First-principles data

compound & system & method & d$_{min}$(Si–Si) [Å] & length of the longest silicon–silicon bond [Å] \\
\hline
Si(100)-(2×1), with one NH2 and one H on each dimer, and every NH2 on the same side of the row & surface Si atom (bonded to 4 Si; 2.9 Å below the surface's top heavy atom; one of 8 alike) & r2SCAN+rVV10 & 2.35 & 2.38 \\